Calculations on Zr2NbC2 (C2/m) with DFT (r2SCAN) yield a mean imaginary part of the interband dielectric function from 800 to 2500 nm of 30. With DFT (r2SCAN), we obtain for RuPt4 (R-3m) a mean imaginary part of the interband dielectric function from 800 to 2500 nm of 92.